4H-silicon carbide, B–Mg complex (BC–MgSi), on the quasi-cubic site of C and the quasi-cubic site of Si, net spin 1 μB at charge -2 and 0 μB at charge -3; DFT-r2SCAN (remark: the pair isn't bound at some charges; one charge would lose its carrier to a band); mass-weighted displacement ΔQ between charge states -2 and -3 0.69 amu^½ Å; max. atomic displacement, -2/-3 0.05 angstrom
O vacancy near the interface of orthorhombic HfO2(100) on amorphous SiO2, 4.4 Å from interface 1 in a-SiO2, coordinated by 2 Si; DFT-HSE06 (remark: one site in one model; not converged with the cell's size; this method missed its lab check; includes rebonding); mass-weighted displacement ΔQ between charge states +2 and 0 20.5 amu^½ Å
bixbyite indium oxide, Tc-on-In substitution (TcIn), In sublattice position coordinated by 6 O atoms, mean separation 2.19 Å, total spin magnetization 1 μB (charge state +3), 2 μB (charge state +2); HISS; mass-weighted displacement ΔQ between charge states +3 and +2 2.43 amu^½ Å; max. atomic displacement, +3/+2 0.19 angstrom
an O vacancy near the interface of Al2O3 on Al0.25Ga0.75N(0001), 0.8 Å into the amorphous Al2O3 from interface 1, the Ga face, (0001), of Al0.25Ga0.75N against Al2O3, at a site bonded to 2 Al + 1 Ga; DFT-HSE06 (remark: one site in one model; a lower structure may be missing; this method missed its lab check; includes rebonding); mass-weighted displacement ΔQ between charge states +2 and 0 8.7 amu^½ Å
an N vacancy near the interface of pseudomorphic Al0.5Ga0.5N on GaN(0001), 4.1 Å into the Al0.5Ga0.5N from interface 2, the N face, (000-1), of GaN against Al0.5Ga0.5N, at a site bonded to 2 Al + 2 Ga; DFT-HSE06 (remark: one site in one model; this method missed its lab check); mass-weighted displacement ΔQ between charge states +3 and +1 7.4 amu^½ Å
zirconium silicate (ZrSiO4) (I4_1/amd, No. 141), Zr monovacancy (VZr), μ_tot(q = -3) = 1 μB, μ_tot(q = -4) = 0 μB; DD-r²SCAN (remark: one charge is never the lowest (negative U)); mass-weighted displacement ΔQ between charge states -3 and -4 2.19 amu^½ Å; max. atomic displacement, -3/-4 0.19 angstrom
hexagonal La2O3 (P-3m1), Fe on La's site, net spin 6 μB at charge +3 and 7 μB at charge +2, in a metastable form at charge +3; DFT-r2SCAN (remark: the same atoms are lower as another defect; may be a broken-symmetry spin state; the spin is unsure); mass-weighted displacement ΔQ between charge states +3 and +2 2.50 amu^½ Å; max. atomic displacement, +3/+2 0.18 angstrom
α-quartz SiO2 (P3221), N on O's site next to interstitial Li, net spin 1 μB at charge -1 and 0 μB at charge -2, in a metastable form at charge -2; DFT-HSE06 (remark: one charge is never the lowest (negative U); the pair isn't bound at some charges); mass-weighted displacement ΔQ between charge states -1 and -2 4.92 amu^½ Å; max. atomic displacement, -1/-2 0.60 angstrom
single O vacancy near where noncrystalline Al2O3 meets the (11-20) face of ZnO, 5.3 Å from interface 1 in a-Al2O3, coordinated by 3 Al; DFT-HSE06 (remark: one site in one model; one charge is only metastable; includes a wider rearrangement of the stack; not converged with the cell's size; a lower structure may be missing; this method missed its lab check; includes rebonding); mass-weighted displacement ΔQ between charge states +2 and 0 17.5 amu^½ Å
bixbyite yttrium oxide, Co-on-Y substitution (CoY), at the Y site with 6 O neighbors (average distance 2.28 Å), spin moment 3 μB in the +1 charge state and 4 μB in the 0 charge state, with the +1 charge state in a metastable structure; DD-r²SCAN (remark: the same atoms are lower as another defect); mass-weighted displacement ΔQ between charge states +1 and 0 2.54 amu^½ Å; max. atomic displacement, +1/0 0.31 angstrom
gallium arsenide (GaAs), vacancy–H complex (V(As)–H(i)), μ_tot(q = +1) = 1 μB, μ_tot(q = 0) = 0 μB; DFT-HSE06 (remark: one charge is never the lowest (negative U)); mass-weighted displacement ΔQ between charge states +1 and 0 10.32 amu^½ Å; max. atomic displacement, +1/0 0.90 angstrom
C (Fd-3m), Li on C's site, net spin 2 μB at charge -1 and 1 μB at charge -2; DFT-r2SCAN; mass-weighted displacement ΔQ between charge states -1 and -2 0.54 amu^½ Å; max. atomic displacement, -1/-2 0.14 angstrom
monoclinic HfO2 (P21/c), C on O's site next to Si on Hf's site, on the O site with 4 Hf neighbours at a mean 2.20 Å, net spin 1 μB at charge +1 and 0 μB at charge 0; DD-r²SCAN (remark: it has rearranged away from the named sites; one charge is never the lowest (negative U)); mass-weighted displacement ΔQ between charge states +1 and 0 2.82 amu^½ Å; max. atomic displacement, +1/0 0.16 angstrom
O-site N near the a-Al2O3/a-InGaZnO4 interface, site with 1 Ga, 2 In and 1 Zn neighbors in amorphous InGaZnO4, 2.7 Å away from interface 2; DFT-HSE06 (remark: one site in one model; one charge is only metastable; the glass itself may hold the carrier; the defect moves or rebonds away from this site; a nearby site is lower; a lower state of another sort isn't counted; includes a wider rearrangement of the stack; not converged with the cell's size; an unsure charge correction; this method missed its lab check; includes rebonding); mass-weighted displacement ΔQ between charge states +4 and +3 24.8 amu^½ Å
θ-alumina (C2/m, No. 12), Al monovacancy (VAl), at the Al site with 4 O neighbors (average distance 1.77 Å), spin moment 2 μB in the -1 charge state and 1 μB in the -2 charge state, with the -1 charge state in a metastable structure; HISS; mass-weighted displacement ΔQ between charge states -1 and -2 1.62 amu^½ Å; max. atomic displacement, -1/-2 0.14 angstrom
2H-tungsten disulfide, C-on-S substitution (CS), μ_tot(q = -1) = 1 μB, μ_tot(q = -2) = 0 μB; DFT-r2SCAN (remark: one charge would lose its carrier to a band; an unsure charge correction); mass-weighted displacement ΔQ between charge states -1 and -2 1.31 amu^½ Å; max. atomic displacement, -1/-2 0.05 angstrom